At the DD-PBE0 on HSE06 geometries level, C on N's site next to Sc on Al's site in wurtzite AlN (P63mc) (charge 0, spin 1/2, about C3v symmetry, nucleus: C with 3 Al at 1.94 to 1.95 Å and 1 Sc at 2.12 Å, part of the defect and with the most spin) shows a ¹³C isotropic hyperfine parameter a_iso of 36.5 MHz, a b(¹³C) (where A∥ = a + 2b) of 61.3 MHz and a net spin within the atom's Voronoi cell of 0.679 electrons.

According to BEEF-vdW on rev-vdW-DF2 geometries, an ordered monolayer of the sulfonic acid C8H18O3S (R-SO3H → RSO3* + H*, R = octyl, H* on a surface anion) on unpassivated (110) face of rutile-structured TiO₂ (packing density 3.49 molecules/nm², 2 per supercell) (remark: not checked against measurements; sensitive to the slab's thickness) has a monolayer formation energy per molecule from the uncoated substrate and the vapor (negative values favorable) of -1.95 eV.

At the DFT (r2SCAN) level, Ta segregated at the Σ3 (111)[11̄0] symmetric tilt grain boundary in fcc Ir (one solute per 0.77 nm² of boundary area) (remark: this method missed its lab check) shows a lowest segregation energy, referenced to a substitutional site in bulk Ir (negative values favour segregation) of -0.11 eV.

At the B3LYP-D4/C-PCM level, the cleavage of the Ti–O bond by aqueous F⁻ in the Ti(OH)₃-OTi(OH)₃ cluster model of TiO₂ (3 additional explicit waters, etchant concentration 1 mol/L, via initial coordination of the entering group to the metal) (remark: this method missed its lab check; the metal has fewer neighbors than in many solids, so may react far more easily than its film; the metal may hold too few waters; ωB97M-V's barriers on metals are below measured ones; forms with a further bridge, which can be much lower, were left out) shows a ΔG at 25 °C from the lower to the upper of the two points defining the ωB97M-V barrier of 62.6 kJ/mol.

According to DD-PBE0 on HSE06 geometries, Ag on Zn's site next to Si on Zn's site in wurtzite ZnO (P63mc) (charge +2, spin 1/2, about C1 symmetry, nucleus: O with 3 Zn at 1.95 to 2.00 Å and 1 Ag at 2.13 Å, 2.13 Å from the atom with the most spin) has an a_iso(¹⁷O) of -49.3 MHz, a ¹⁷O anisotropic hfi parameter (A∥ − a)/2 of -40.2 MHz, a ¹⁷O nuclear quadrupole coupling e²Qq/h of -4.29 MHz and a net spin within the atom's Voronoi cell of 0.242 electrons.

According to binary-encounter-Bethe (BEB) theory on Hartree-Fock orbitals with an ωB97M-V threshold, gaseous SbCl3(py) (name: trichloro(pyridine)antimony) (remark: not checked against measurements) has an electron ionization (EI) cross-section peak energy of 72 eV.

According to LAK on r2SCAN geometries, an In atom (bonded to 6 O; 3.92 Å from the defect) at an O vacancy holding two H (charge 0; as two H on metals; the missing O was bonded to 4 Zn; nearest metals Zn at 1.9 Å, Zn at 1.9 Å, Zn at 1.9 Å, Zn at 2.2 Å and Ga at 3.5 Å) in amorphous In-Ga-Zn oxide (In:Ga:Zn = 5:1:6) (remark: such values missed their lab check, which had only other elements; a learned potential made the glass; the sign means little, as η is near 1) has a ¹¹⁵In quadrupolar coupling constant C_Q of 145 MHz.

At the r2SCAN+rVV10 level, a Si atom (in a molecule with no bond to the surface; bonded to 3 H and N) of intact adsorbed SiH3(NMe2) on α-cristobalite SiO2(101) with 4.9 single silanols per nm² (coverage 0.61 per nm²) shows a d_min(Si–H) of 1.48 angstrom, a largest bond length d(Si–H) of 1.49 angstrom, a silicon–nitrogen bond length of 1.75 angstrom and a height h above the top non-H atom of the adsorbate-free slab of 1.7 angstrom.

According to PBEsol on rescaled r2SCAN geometries, I bound to the Ru vacancy in ruthenium silicide RuSi (Pm3̄m, #221) (remark: not checked against measurements; the small cell strains the interstitial, raising its energy) has a log10 of the vacancy concentration per host atom required to trap 50% of the I at 100 °C of -71.2, a log10 of the vacancy concentration per host atom required to trap 50% of the I at 400 °C of -39.1 and a log10 of the vacancy concentration per host atom required to trap 50% of the I at 800 °C of -24.3.

According to rev-vdW-DF2 on r2SCAN+rVV10 geometries, the reaction Si-H + HCl → Si-Cl + H2 of one molecule with one Si-H bond in hydrogenated amorphous Si network (H₁₂Si₁₀₈) in which 10% of the atoms are H (at a representative 1.49 Å bond whose attacked Si binds 2 H and 2 Si and whose leaving H binds 1 Si) (remark: barely checked against measurements; a learned potential made the glass; some cells of the glass have a lower form; probably about 0.2 eV too low, to judge by coupled cluster on molecules) has a barrier height ΔE‡ relative to the infinitely separated molecule and glass of 1.37 eV.

At the RPBE//r2SCAN+rVV10 level, GaN(0001), with NH2 on three in four of the top Ga atoms and NH3 on the rest, after adsorbing 3.8 HCl per nm² (1.05 nm² cell) (remark: a rebuilt layer, which a real surface needn't reach; the polar slab has an unscreened field) shows a change in the vacuum level from the unmodified surface, with potentials aligned deep in the slab of 1.35 eV.

At the r2SCAN-D4/SMD//B3LYP-D4 level, the splitting of the silicon model compound Si(SiH₃)F₂-SiH₃ at the Si-Si bond by the F⁻ anion in water (4 additional explicit water molecules, 1 M etchant, associative mechanism) (remark: this method missed its lab check) shows a ΔGRC relative to isolated reactants (T = 25 °C) of 24.5 kJ/mol, a free-energy difference at 25 °C (first intermediate, an adduct, minus separated reactants) of -12.7 kJ/mol, a Gibbs free energy of the second intermediate (bond cleaved, new group on the central atom) relative to the separated reactants at 25 °C of 46.8 kJ/mol, a free-energy change from the separated reactants to the third transition state at 25 °C (formation of the Si-O bond and transfer of 2 H) of 36.0 kJ/mol and a G_rel of the product complex (25 °C, reference: infinitely separated reactants) of -127.8 kJ/mol.

At the hybrid DFT (HSE06) level, the point defect Gd_Te in alpha-TeO₂ (P4₁2₁2, #92) (remark: a charge may not be stable; not checked against measurements) shows a most positive stable charge state of 3 e.

At the DFT (PBEsol) level, the clean m-WO₃(001) surface with an adsorbed Mo_2 cluster (best structure from the search, no reaction with the substrate) (remark: the same calculation in r2SCAN+rVV10 missed its lab check; may include a change of the surface itself) shows an E_f/atom, referenced to the bulk metal of 1.76 eV and a cluster binding energy per atom with respect to atoms in vacuum (> 0 if bound) of 5.36 eV.

According to DFT-LDA, Zn-substituted m-phase ZrO₂ (P21/c) with a Zn cation fraction of 3.12% and a compensating O-vacancy fraction of 1.56% (epitaxially strained to the (001) plane of the polar phase at -2% biaxial strain, in its own lowest-energy orientation, single Zr₃₁ZnO₆₃ SQS) (remark: not checked against measurements) has an energy difference from the polar Pca2_1 film, E − E_film(Pca2_1) of -26.2 meV per formula unit.

According to DFT (r2SCAN), the 15 O atoms (those within 4 Å of the defect) at an O vacancy holding one H (charge -1; as H on metal; the missing O was bonded to 1 In, 1 Ga and 1 Zn; nearest metals Zn at 2.2 Å, Ga at 2.2 Å, In at 2.5 Å, Ga at 2.8 Å and Zn at 3.1 Å) in amorphous In-Ga-Zn-O (In:Ga:Zn = 1:4:1) (remark: not checked against measurements; a learned potential made the glass; it may ionize in a larger cell; metals trap two of the electrons, and in HSE06 such forms are almost never as stable as charge +1; without the cell's charged background, about 0.2 eV higher per unit of positive charge) has an average initial-state O 1s core-level binding energy shift relative to the same atoms in the defect-free structure of 0.01 eV.